Q: What does SevenNet-0 (machine-learned potential) give for Cu₃Mn₃BiSb₂ (space group P3m1)?
A: The elastic constant C44 is 15.43 GPa.

Task: estimate the PET-OMat-S+D3(BJ) (machine-learned potential) result for GaAl₄P₅ (space group R3m).
Answer: elastic constant C44 42.71 GPa

Task: estimate the SevenNet-l3i5 (machine-learned potential) result for InAl₂P₃ (space group P3m1) (lattice parameters set to InAl₂As₃ values).
Answer: elastic constant C44 34.55 GPa

Q: What does GFN1-xTB (tight binding) give for Al5P4Sb (space group I-4)?
A: The elastic constant C44 is 44.44 GPa, the polycrystalline Poisson's ratio ν (Hill average) is 0.287, the Vickers hardness (empirical model) is 5.122 GPa, the polycrystalline longitudinal elastic wave velocity vl is 6.269 km/s, the vt (polycrystal) is 3.425 km/s and the elastic Debye temperature θD is 406.8 K.

Task: estimate the PET-OMat-S (machine-learned potential) result for LiAgIn₂Te₄ (space group I-4).
Answer: elastic constant C44 14.39 GPa

Q: What does PET-MAD-S 1.6 (machine-learned potential) give for Hg₆S₅Se (space group P3m1)?
A: The elastic constant C44 is 10.34 GPa.

Task: estimate the DFT (PBEsol) result for ScPdSn (space group F-43m).
Answer: elastic constant C44 32.98 GPa, polycrystalline Poisson's ratio ν (Hill average) 0.350, polycrystalline longitudinal elastic wave velocity vl 4.627 km/s, vt (polycrystal) 2.220 km/s and elastic Debye temperature θD 269.0 K

Task: estimate the PET-OMat-S (machine-learned potential) result for Ta₃Ni₈Al (space group R3m).
Answer: elastic constant C44 74.91 GPa

Task: estimate the Stillinger-Weber (force field) result for Hg₂SSe (space group P3m1).
Answer: elastic constant C44 19.15 GPa

Task: estimate the PET-MAD-S 1.6 (machine-learned potential) result for rubidium iodide (space group P6₃/mmc) (1 GPa).
Answer: elastic constant C44 12.53 GPa

Q: What does SevenNet-l3i5 (machine-learned potential) give for ScAl₃O₆ (space group R3)?
A: The elastic constant C44 is 107.6 GPa, the polycrystalline Poisson's ratio ν (Hill average) is 0.273, the polycrystalline longitudinal elastic wave velocity vl is 9.584 km/s, the vt (polycrystal) is 5.352 km/s and the elastic Debye temperature θD is 838.7 K.

Q: What does DFT (PBEsol) give for Mn (space group Fm-3m)?
A: The elastic constant C44 is 196.2 GPa, the vt (polycrystal) is 4.031 km/s and the elastic Debye temperature θD is 615.0 K.
Measurements on Mn (A12, I-43m) find a transverse speed of sound of 3280 m/s. Measurements on Mn (phase not stated) find a Debye temperature of 410 K (low temperature limit).